Q: What does DFT (r2SCAN) give for Sc4Ag3Au in P4/mmm?
A: The absorption of a small sphere in water (400 to 700 nm) is 27 μm²/μm³ and the absorption of a small sphere in water (700 to 1350 nm) is 10 μm²/μm³.

Task: estimate the DFT (r2SCAN) result for tetragonal Sr₂Pd₃ZnAl₄ in P4̄m2.
Answer: absorption of a small sphere in water (400 to 700 nm) 32 μm²/μm³ and absorption of a small sphere in water (700 to 1350 nm) 3.9 μm²/μm³

Task: estimate the DFT (r2SCAN) result for Y2Pd4Ga3Ge in P-4m2.
Answer: absorption of a small sphere in water (400 to 700 nm) 25 μm²/μm³ and absorption of a small sphere in water (700 to 1350 nm) 4.7 μm²/μm³

Task: estimate the DFT (r2SCAN) result for tetragonal Ir₃ZnAl₂ in P4/mmm.
Answer: absorption of a small sphere in water (400 to 700 nm) 16 μm²/μm³ and absorption of a small sphere in water (700 to 1350 nm) 9.3 μm²/μm³

Q: What does r2SCAN+rVV10 give for tetragonal BaCuSe₂ in P4/nmm?
A: The absorption of a small sphere in water (400 to 700 nm) is 9.5 μm²/μm³ and the absorption of a small sphere in water (700 to 1350 nm) is 19 μm²/μm³.

Q: What does r2SCAN+rVV10 give for monoclinic Ca₂RhIn in Cm?
A: The absorption of a small sphere in water (400 to 700 nm) is 24 μm²/μm³ and the absorption of a small sphere in water (700 to 1350 nm) is 8.9 μm²/μm³.

Q: What does DFT (r2SCAN) give for tetragonal SrLa₂SnC in P4/mmm?
A: The absorption of a small sphere in water (400 to 700 nm) is 14 μm²/μm³ and the absorption of a small sphere in water (700 to 1350 nm) is 6.0 μm²/μm³.

Task: estimate the DFT (r2SCAN) result for hexagonal Au₇Ga₃ in P6₃mc.
Answer: absorption of a small sphere in water (400 to 700 nm) 15 μm²/μm³ and absorption of a small sphere in water (700 to 1350 nm) 3.4 μm²/μm³